GGA-PBEsol run on BeGaAlSe₄ in I4̄, No. 82, -0.8% (001) biaxial strain finished: volume per atom = 22 Å3/atom
HSE06+BSE run on scheelite-type ZrGeO₄, -1.5% (001) biaxial strain finished: lowest direct exciton binding energy = 0.578 eV, energy of the first bright exciton = 5.625 eV, n at 589 nm including e–h interaction = 2.177